Task: estimate the HSE06 result for a pair made of Ga-site Fe and Ga-site Cd (FeGa–CdGa) in GaN (gallium mononitride) (charge -1, spin 5/2, about Cs symmetry, nucleus: Ga with 4 N at 1.94 to 1.95 Å, 3.19 Å from the atom with the most spin, mean of 2 alike).
Answer: nuclear quadrupole coupling constant (NQCC) of gallium-69 -2.22 MHz, η$_{Q}$ 0.64, site spin magnetisation (Voronoi-cell integration) 0.009 electrons, PAW-sphere s spin population of the atom 0.002 electrons, N$_{p}$↑ − N$_{p}$↓ in the atom's PAW sphere 0.004 electrons and d-orbital spin population in the atom's PAW sphere 0.004 electrons

Task: estimate the PBEsol on HSE06 geometries result for Li on Ga's site next to Si on Ga's site in beta-Ga2O3 (space group C2/m) (charge 0, spin 1/2, on the Ga site with 4 O at a mean 1.84 Å and the Ga site with 4 O at a mean 1.84 Å, about C1 symmetry, nucleus: Ga with 4 O at 1.81 to 1.89 Å, 1.89 Å from the atom with the most spin).
Answer: nuclear quadrupole coupling constant (NQCC) of gallium-69 -20.8 MHz and site spin magnetisation (Voronoi-cell integration) -0.004 electrons